First-principles data

Task: estimate the HSE06 hybrid DFT result for Sc4Au4Sn3Ge [P-43m] (remark: doubtful: it includes the strain energy of another functional's geometry).
Answer: E$_{mix}$ (ref. ScAuSn and ScAuGe, both F-43m) 10.69 meV/atom